Calculated properties

According to r2SCAN+rVV10, the band of the Si-O stretch of OH bonded to Si (mixed with the bend of OH bonded to Si; motion of the slab's own bonds; the lower in wavenumber of 2 such; one mode per cell) at the reacting site after the step O-H* + MoOCl4 → O-MoOCl3* + HCl on SiO2(101) (α-cristobalite, 4.9 single silanols/nm²) (cell area 1.6 nm²) (remark: the product may have lower forms; less sure, as it couples to atoms that were held) has an assigned motion's contribution to the vibrational band of 45 %.

At the r2SCAN meta-GGA level, a P atom occupying an O lattice site in IGZO (InGaZnO4) (P2/m) (ordered cation arrangement, O site bonded to 3 In and 1 Zn at 2.12 Å on average, net magnetization 1 μB (q = +6), 0 μB (q = +5)) (remark: it has rearranged away from the named sites; one charge is never the lowest (negative U); an unsure charge correction; one charge would lose its carrier to a band; such barriers missed their lab check, and real ones can be far lower) shows a classical electron-capture energy barrier from the crossing of the configuration-coordinate curves, initial charge +6 of 1.07 eV and a ΔEb for hole capture, q = +5 (classical, from potential energy curves along the configuration coordinate) of 0.59 eV.

According to optB88-vdW//r2SCAN+rVV10, the reaction O-H* + WCl5 → O-WCl4* + HCl on OH-terminated amorphous HfO2 (6.7 OH nm⁻²) (1.19 nm² supercell) (remark: not checked against measurements; one patch of a glass that a learned potential made) has a net reaction energy with reactants and products at infinite separation and the surface annealed of -2.14 eV.